Calculated properties

formula, space group, method, result
Pd7SrBa12, "R-3, rhombohedral", r2SCAN, plasma frequency 1.24 eV; root-mean-square Fermi velocity 2.58 ×10⁵ m/s; ρ0 × λ 92.5 ×10⁻¹⁶ Ω m²; minimum unscreened plasma frequency 1.12 eV; maximum plasma frequency 1.29 eV; resistivity × MFP along the best axis 86.0 ×10⁻¹⁶ Ω m²
ordered Zr0.5Ti0.5Au3, "C2/m, monoclinic", r2SCAN, plasma frequency 3.51 eV; root-mean-square Fermi velocity 4.41 ×10⁵ m/s; ρ0 × λ 19.3 ×10⁻¹⁶ Ω m²; minimum unscreened plasma frequency 3.00 eV; maximum plasma frequency 3.79 eV; resistivity × MFP along the best axis 17.5 ×10⁻¹⁶ Ω m²
Y2Pd4AuGe3, P-4m2, r2SCAN, plasma frequency 4.45 eV; root-mean-square Fermi velocity 4.70 ×10⁵ m/s; ρ0 × λ 12.4 ×10⁻¹⁶ Ω m²; minimum unscreened plasma frequency 3.24 eV; maximum plasma frequency 4.95 eV; resistivity × MFP along the best axis 9.98 ×10⁻¹⁶ Ω m²
Bi2AlSc6, "P-62m, hexagonal", r2SCAN, plasma frequency 1.64 eV; root-mean-square Fermi velocity 1.85 ×10⁵ m/s; ρ0 × λ 39.0 ×10⁻¹⁶ Ω m²; minimum unscreened plasma frequency 1.41 eV; maximum plasma frequency 2.02 eV; resistivity × MFP along the best axis 27.4 ×10⁻¹⁶ Ω m²
AuPd3Ca6, "P2_1/m, monoclinic", r2SCAN, plasma frequency 2.15 eV; root-mean-square Fermi velocity 2.98 ×10⁵ m/s; ρ0 × λ 35.1 ×10⁻¹⁶ Ω m²; minimum unscreened plasma frequency 1.96 eV; maximum plasma frequency 2.26 eV; resistivity × MFP along the best axis 32.1 ×10⁻¹⁶ Ω m²
Th5GeSe4, Immm, r²SCAN+rVV10, plasma frequency 4.49 eV; root-mean-square Fermi velocity 5.68 ×10⁵ m/s; ρ0 × λ 14.7 ×10⁻¹⁶ Ω m²; minimum unscreened plasma frequency 4.20 eV; maximum plasma frequency 4.62 eV; resistivity × MFP along the best axis 13.3 ×10⁻¹⁶ Ω m²
Y6SbSe5, "C2/m, monoclinic", r²SCAN+rVV10, plasma frequency 4.32 eV; root-mean-square Fermi velocity 6.29 ×10⁵ m/s; ρ0 × λ 17.6 ×10⁻¹⁶ Ω m²; minimum unscreened plasma frequency 3.88 eV; maximum plasma frequency 4.56 eV; resistivity × MFP along the best axis 16.1 ×10⁻¹⁶ Ω m²
Sc5ON4, "Immm, orthorhombic", r2SCAN, plasma frequency 4.13 eV; root-mean-square Fermi velocity 7.20 ×10⁵ m/s; ρ0 × λ 21.2 ×10⁻¹⁶ Ω m²; minimum unscreened plasma frequency 3.61 eV; maximum plasma frequency 4.54 eV; resistivity × MFP along the best axis 17.7 ×10⁻¹⁶ Ω m²
Sn2NiSr2, "C2/m, monoclinic", r2SCAN, plasma frequency 2.91 eV; root-mean-square Fermi velocity 3.83 ×10⁵ m/s; ρ0 × λ 24.7 ×10⁻¹⁶ Ω m²; minimum unscreened plasma frequency 1.99 eV; maximum plasma frequency 3.81 eV; resistivity × MFP along the best axis 15.3 ×10⁻¹⁶ Ω m²
NbTaSn2S4, "P-6m2, hexagonal", r2SCAN, plasma frequency 4.18 eV; root-mean-square Fermi velocity 7.75 ×10⁵ m/s; ρ0 × λ 25.7 ×10⁻¹⁶ Ω m²; minimum unscreened plasma frequency 1.42 eV; maximum plasma frequency 5.02 eV; resistivity × MFP along the best axis 18.5 ×10⁻¹⁶ Ω m²
RuCo2La, "R3m, rhombohedral", r2SCAN, plasma frequency 2.02 eV; root-mean-square Fermi velocity 2.31 ×10⁵ m/s; ρ0 × λ 33.3 ×10⁻¹⁶ Ω m²; minimum unscreened plasma frequency 1.32 eV; maximum plasma frequency 2.29 eV; resistivity × MFP along the best axis 25.3 ×10⁻¹⁶ Ω m²
TmTl, Pm-3m, r2SCAN, plasma frequency 5.11 eV; root-mean-square Fermi velocity 5.90 ×10⁵ m/s; ρ0 × λ 14.3 ×10⁻¹⁶ Ω m²
Ir2InB2, I4/mmm, r2SCAN, plasma frequency 3.19 eV; root-mean-square Fermi velocity 3.75 ×10⁵ m/s; ρ0 × λ 20.5 ×10⁻¹⁶ Ω m²; minimum unscreened plasma frequency 2.94 eV; maximum plasma frequency 3.30 eV; resistivity × MFP along the best axis 18.4 ×10⁻¹⁶ Ω m²
Mo2ThSi2C, "P4/mmm, tetragonal", r2SCAN, plasma frequency 3.86 eV; root-mean-square Fermi velocity 4.74 ×10⁵ m/s; ρ0 × λ 16.2 ×10⁻¹⁶ Ω m²; minimum unscreened plasma frequency 3.71 eV; maximum plasma frequency 3.93 eV; resistivity × MFP along the best axis 16.0 ×10⁻¹⁶ Ω m²
AlRh5, "Cmmm, orthorhombic", r2SCAN, plasma frequency 4.74 eV; root-mean-square Fermi velocity 3.38 ×10⁵ m/s; ρ0 × λ 8.10 ×10⁻¹⁶ Ω m²; minimum unscreened plasma frequency 3.31 eV; maximum plasma frequency 5.34 eV; resistivity × MFP along the best axis 6.40 ×10⁻¹⁶ Ω m²
Y6SiAs2S3, "C2/m, monoclinic", r2SCAN, plasma frequency 4.21 eV; root-mean-square Fermi velocity 7.89 ×10⁵ m/s; ρ0 × λ 22.5 ×10⁻¹⁶ Ω m²; minimum unscreened plasma frequency 4.15 eV; maximum plasma frequency 4.25 eV; resistivity × MFP along the best axis 21.4 ×10⁻¹⁶ Ω m²
V2BC, "Cmcm, orthorhombic", r2SCAN, plasma frequency 4.08 eV; root-mean-square Fermi velocity 3.45 ×10⁵ m/s; ρ0 × λ 10.9 ×10⁻¹⁶ Ω m²; minimum unscreened plasma frequency 3.71 eV; maximum plasma frequency 4.27 eV; resistivity × MFP along the best axis 9.94 ×10⁻¹⁶ Ω m²
TiIn3Sc3S8, "R-3m, rhombohedral", r2SCAN, plasma frequency 0.32 eV; root-mean-square Fermi velocity 2.10 ×10⁵ m/s; minimum unscreened plasma frequency 0.26 eV; maximum plasma frequency 0.41 eV; resistivity × MFP along the best axis 871 ×10⁻¹⁶ Ω m²
Mn2TaB4, "Immm, orthorhombic", r2SCAN, plasma frequency 3.99 eV; root-mean-square Fermi velocity 4.75 ×10⁵ m/s; ρ0 × λ 15.7 ×10⁻¹⁶ Ω m²; minimum unscreened plasma frequency 3.78 eV; maximum plasma frequency 4.35 eV; resistivity × MFP along the best axis 12.8 ×10⁻¹⁶ Ω m²
NbTa2Se4, "C2/m, monoclinic", r2SCAN, plasma frequency 1.76 eV; root-mean-square Fermi velocity 2.48 ×10⁵ m/s; ρ0 × λ 41.8 ×10⁻¹⁶ Ω m²; minimum unscreened plasma frequency 1.18 eV; maximum plasma frequency 2.24 eV; resistivity × MFP along the best axis 27.9 ×10⁻¹⁶ Ω m²
CdHgNa2F8, "P-1, triclinic", r2SCAN, plasma frequency 0.38 eV; root-mean-square Fermi velocity 0.80 ×10⁵ m/s; ρ0 × λ 300 ×10⁻¹⁶ Ω m²; minimum unscreened plasma frequency 0.09 eV; maximum plasma frequency 0.63 eV; resistivity × MFP along the best axis 116 ×10⁻¹⁶ Ω m²
PaCrTl2S4, "P2/m, monoclinic", r2SCAN, plasma frequency 1.60 eV; root-mean-square Fermi velocity 2.99 ×10⁵ m/s; ρ0 × λ 60.9 ×10⁻¹⁶ Ω m²; minimum unscreened plasma frequency 0.91 eV; maximum plasma frequency 2.30 eV; resistivity × MFP along the best axis 31.2 ×10⁻¹⁶ Ω m²
spinel TiCrCuS4, "Imma, orthorhombic", r2SCAN, plasma frequency 0.32 eV; root-mean-square Fermi velocity 1.87 ×10⁵ m/s; ρ0 × λ 974 ×10⁻¹⁶ Ω m²; minimum unscreened plasma frequency 0.21 eV; maximum plasma frequency 0.42 eV; resistivity × MFP along the best axis 583 ×10⁻¹⁶ Ω m²
AlNi2Nb2, "Cmmm, orthorhombic", r2SCAN, plasma frequency 4.57 eV; root-mean-square Fermi velocity 4.31 ×10⁵ m/s; ρ0 × λ 10.7 ×10⁻¹⁶ Ω m²; minimum unscreened plasma frequency 2.94 eV; maximum plasma frequency 5.83 eV; resistivity × MFP along the best axis 6.88 ×10⁻¹⁶ Ω m²
La5Ge2Bi, "I4/mcm, tetragonal", r2SCAN, plasma frequency 1.49 eV; root-mean-square Fermi velocity 1.87 ×10⁵ m/s; ρ0 × λ 45.8 ×10⁻¹⁶ Ω m²; minimum unscreened plasma frequency 1.28 eV; maximum plasma frequency 1.59 eV; resistivity × MFP along the best axis 41.6 ×10⁻¹⁶ Ω m²
NiMoV, "P4/nmm, tetragonal", r2SCAN, plasma frequency 4.45 eV; root-mean-square Fermi velocity 3.84 ×10⁵ m/s; ρ0 × λ 10.4 ×10⁻¹⁶ Ω m²; minimum unscreened plasma frequency 4.26 eV; maximum plasma frequency 4.55 eV; resistivity × MFP along the best axis 9.59 ×10⁻¹⁶ Ω m²
CuAgAuZn3, P21/m, r2SCAN, plasma frequency 8.09 eV; root-mean-square Fermi velocity 11.7 ×10⁵ m/s; ρ0 × λ 9.18 ×10⁻¹⁶ Ω m²; minimum unscreened plasma frequency 7.71 eV; maximum plasma frequency 8.45 eV; resistivity × MFP along the best axis 8.63 ×10⁻¹⁶ Ω m²
PtIrTi2, "P4/mmm, tetragonal", r2SCAN, plasma frequency 5.22 eV; root-mean-square Fermi velocity 4.86 ×10⁵ m/s; ρ0 × λ 9.46 ×10⁻¹⁶ Ω m²; minimum unscreened plasma frequency 5.18 eV; maximum plasma frequency 5.30 eV; resistivity × MFP along the best axis 9.07 ×10⁻¹⁶ Ω m²
Y3Ag2Au, P-3m1, r2SCAN, plasma frequency 4.64 eV; root-mean-square Fermi velocity 5.91 ×10⁵ m/s; ρ0 × λ 13.8 ×10⁻¹⁶ Ω m²; minimum unscreened plasma frequency 4.54 eV; maximum plasma frequency 4.70 eV; resistivity × MFP along the best axis 13.6 ×10⁻¹⁶ Ω m²
Sr6AlSb2, P-62m, r²SCAN+rVV10, plasma frequency 1.07 eV; root-mean-square Fermi velocity 2.10 ×10⁵ m/s; ρ0 × λ 115 ×10⁻¹⁶ Ω m²; minimum unscreened plasma frequency 1.04 eV; maximum plasma frequency 1.08 eV; resistivity × MFP along the best axis 114 ×10⁻¹⁶ Ω m²
Cu8MgY3, "R3m, rhombohedral", r2SCAN, plasma frequency 3.68 eV; root-mean-square Fermi velocity 3.73 ×10⁵ m/s; ρ0 × λ 14.4 ×10⁻¹⁶ Ω m²; minimum unscreened plasma frequency 3.32 eV; maximum plasma frequency 3.84 eV; resistivity × MFP along the best axis 13.1 ×10⁻¹⁶ Ω m²
TaSc2Ge2, "P4/mbm, tetragonal", r2SCAN, plasma frequency 2.06 eV; root-mean-square Fermi velocity 2.99 ×10⁵ m/s; ρ0 × λ 37.7 ×10⁻¹⁶ Ω m²; minimum unscreened plasma frequency 0.91 eV; maximum plasma frequency 2.44 eV; resistivity × MFP along the best axis 27.7 ×10⁻¹⁶ Ω m²